DFT results

a single Cu adatom on Cu(100) with Ta in a quarter of its top layer / transition-state theory on RPBE with r²SCAN+rVV10's prefactor (remark: not checked against measurements; the adatom is partly embedded, or the surface buckles under it; the added element's arrangement is assumed; the prefactor is assumed, and may be tenfold off) / adatom-surface atom exchange rate per path at 25 °C 6.2e+08 s⁻¹ / adatom-surface atom exchange rate per path at 100 °C 3.6e+09 s⁻¹ / adatom-surface atom exchange rate per path at 250 °C 2.8e+10 s⁻¹ / adatom-surface atom exchange rate per path at 400 °C 8.5e+10 s⁻¹
a single W adatom on one layer of pseudomorphic Pd on Ru(0001) / transition-state theory on r²SCAN+rVV10 (remark: not checked against measurements; functionals disagree on its spin; the added element's arrangement is assumed; the prefactor is assumed, and may be tenfold off) / adatom-surface atom exchange rate per path at 25 °C 19 s⁻¹ / adatom-surface atom exchange rate per path at 100 °C 3100 s⁻¹ / adatom-surface atom exchange rate per path at 250 °C 1e+06 s⁻¹ / adatom-surface atom exchange rate per path at 400 °C 2.5e+07 s⁻¹
single molybdenum atom on the (100) face of gold / transition-state theory on PBEsol with r²SCAN+rVV10's prefactor (remark: the same calculation in r2SCAN+rVV10 missed its lab check on barriers; the adatom is metastable, as it's lower once it enters or rearranges the surface; functionals disagree on its spin; the prefactor is assumed, and may be tenfold off) / adatom-surface atom exchange rate per path at 25 °C 2.5e+10 s⁻¹ / adatom-surface atom exchange rate per path at 100 °C 6.7e+10 s⁻¹
a single Mo adatom on W(211) / transition-state theory on PBEsol (remark: the same calculation in r2SCAN+rVV10 missed its lab check on barriers; the prefactor is assumed, and may be tenfold off) / adatom-surface atom exchange rate per path at 25 °C 8.4e-20 s⁻¹ / adatom-surface atom exchange rate per path at 100 °C 1.8e-13 s⁻¹ / adatom-surface atom exchange rate per path at 250 °C 3.1e-06 s⁻¹ / adatom-surface atom exchange rate per path at 400 °C 0.031 s⁻¹
single molybdenum adatom on molybdenum (110) with silver on a quarter of the top-layer lattice sites / transition-state theory on RPBE with r²SCAN+rVV10's prefactor (remark: not checked against measurements; the added element's arrangement is assumed; the prefactor is assumed, and may be tenfold off) / adatom-surface atom exchange rate per path at 25 °C 2.2e-07 s⁻¹ / adatom-surface atom exchange rate per path at 100 °C 0.0019 s⁻¹ / adatom-surface atom exchange rate per path at 250 °C 56 s⁻¹ / adatom-surface atom exchange rate per path at 400 °C 17000 s⁻¹
single Cu adatom on the Ta_0.75Ni_0.25 top layer of Ta(110) / transition-state theory on r²SCAN+rVV10 with PBEsol's prefactor (remark: not checked against measurements; the program warned about an electronic state; the slab's magnetism may be an artefact; the added element's arrangement is assumed; the prefactor is assumed, and may be tenfold off) / adatom-surface atom exchange rate per path at 25 °C 3.9 s⁻¹ / adatom-surface atom exchange rate per path at 100 °C 930 s⁻¹ / adatom-surface atom exchange rate per path at 250 °C 480000 s⁻¹ / adatom-surface atom exchange rate per path at 400 °C 1.5e+07 s⁻¹
a single Ir adatom on Ir(111) with Au in a quarter of its top layer / transition-state theory on PBEsol with r²SCAN+rVV10's prefactor (remark: not checked against measurements; the added element's arrangement is assumed; the prefactor is assumed, and may be tenfold off) / adatom-surface atom exchange rate per path at 25 °C 3.8e-14 s⁻¹ / adatom-surface atom exchange rate per path at 100 °C 6e-09 s⁻¹ / adatom-surface atom exchange rate per path at 250 °C 0.0050 s⁻¹ / adatom-surface atom exchange rate per path at 400 °C 9.6 s⁻¹
a single Cu adatom on Al(100) / transition-state theory on r²SCAN+rVV10 (remark: this method missed its lab check on barriers; the prefactor is assumed, and may be tenfold off) / adatom-surface atom exchange rate per path at 25 °C 6.2e+06 s⁻¹ / adatom-surface atom exchange rate per path at 100 °C 9.4e+07 s⁻¹ / adatom-surface atom exchange rate per path at 250 °C 2.1e+09 s⁻¹ / adatom-surface atom exchange rate per path at 400 °C 1.2e+10 s⁻¹